Simulation summary

| compound | symmetry | theory | wavelength of the reflectance dip [nm] | reflectance at the dip [%] |
|---|---|---|---|---|
| Pt5AlGe | P4/mmm | r²SCAN | 560 | 60 |
| AlPt2Ba2 | R-3m | r²SCAN+rVV10 | 550 | 41 |
| Ni2S | Cmc21 | r²SCAN | 550 | 45 |
| AgPt4Y | F-43m | r²SCAN | 530 | 54 |
| Ni3Mg9La | C2/m | r²SCAN | 720 | 61 |
| AlCu3 | I4/mmm | r²SCAN | 550 | 35 |
| TaAg2LaBa2O8 | P4/mmm | r²SCAN | 500 | 8 |
| Ba5SrMg6 | Immm | r²SCAN | 720 | 47 |
| CaSbS3 | Pnma | r²SCAN | 520 | 27 |
| Pt4MgSc5 | P4/mmm | r²SCAN | 390 | 24 |
| Ir4MgLa2P3 | P-4m2 | r²SCAN | 700 | 43 |
| Fe2HfSc | P4/mmm | r²SCAN | 470 | 46 |